Task: estimate the r²SCAN result for a manganese-for-niobium substitution in Nb₂Ta₃Hf₂C₇ [R3̄m] (with 16.7% manganese).
Answer: electronic density of states near the Fermi level (within about 0.4 eV) 0.291 states/eV per atom, near-EF spin polarization 8.62 %, net spin magnetisation per cell 3.05 μ_B and maximum site-projected spin moment 2.985 μ_B

Task: estimate the HSE result for a (100)-cut slab of NiCuO₂ (≈7-Å-thick layer with the outermost Cu substituted by Ag, indices in the ordered crystal's lattice basis) (remark: doubtful).
Answer: net magnetic moment μ 0.08 μB per atom

Task: estimate the GFN1-xTB (tight binding) result for SiGe₄C₃ [I4̄2m].
Answer: incompressibility 124 GPa

Q: What does r²SCAN give for a neutral Cu vacancy (next to 3 Al and 8 Cu) in Ru2Cu7Al3 [P3m1] (36-atom cell, from the pure elements)?
A: The defect formation enthalpy ΔHf is 0.45 eV.

Q: What does r²SCAN give for the (110) surface of alpha-ZrSi [Pnma] (5.0 Å film)?
A: The work function φ is 4.15 eV.

Q: What does DFT-LDA give for the (001) surface of Sr2Pd [Pnma] (4.8 Å film)?
A: The electronic density of states near the Fermi level (within about 0.4 eV) is 0.477 states/eV per atom.

Task: estimate the SG4 result for the (100) surface of Au7CuAl2 [I4/mmm] (4.1 Å film) (remark: doubtful).
Answer: work function φ 4.70 eV

Task: estimate the GGA-PBEsol result for a (001)-oriented Pd₃Mo₂ surface [I4/mmm] (9.9 Å slab).
Answer: electronic density of states near the Fermi level (within about 0.2 eV) 0.867 states/eV per atom

Task: estimate the GGA-PBEsol result for a manganese-for-titanium substitution in Ti₂MgO₄ [I4₁/amd] (1 of 8 replaced).
Answer: electronic density of states near the Fermi level (within about 0.4 eV) 0.507 states/eV per atom, near-EF spin polarization -12.11 %, net spin magnetisation per cell 3.016 μ_B and maximum site-projected spin moment 4.028 μ_B

Task: estimate the r²SCAN+rVV10 result for Cr₂Lu₂CSi₂ [Fmmm].
Answer: electronic density of states near the Fermi level (within about 0.4 eV) 0.657 states/eV per atom

Q: What does r²SCAN give for a magnesium-for-arsenic substitution in famatinite-type Cu₃AsSe₄ (1 of 4 replaced)?
A: The unit-cell edge length a is 5.548 angstrom, the c is 11.14 angstrom, the average distance from the impurity site to the 4 nearest atoms is 2.529 angstrom and the relative variation of the volume per atom is 0.118 %.

Task: estimate the HSE result for a (001)-oriented ZnSr₂O₃ surface [C2/c] (11.8 Å slab).
Answer: electron affinity 1.85 eV

Q: What does GGA-PBEsol give for a neutral vacant zirconium site in ZrAg₂K₂S₄ [C2] (36 atoms per supercell)?
A: The mean outward NN displacement Δr around the defect is -0.044 angstrom and the maximum host-atom displacement Δr_max is 0.260 angstrom.

Task: estimate the r²SCAN+D3(BJ) result for a two-dimensional (2D) nanosheet of SnAs [R3m] (2-layer slab).
Answer: cleaving energy 0.33 J/m^2

Q: What does GGA-PBEsol give for BiLi₃O₄ [I4̄3m]?
A: The formation energy from the elements is -1.56 eV/atom.

Task: estimate the r²SCAN+SOC result for a tantalum-for-niobium substitution in VNbSb₄ [Cm] (1 of 6 replaced).
Answer: electronic density of states near the Fermi level (within about 0.4 eV) 0.304 states/eV per atom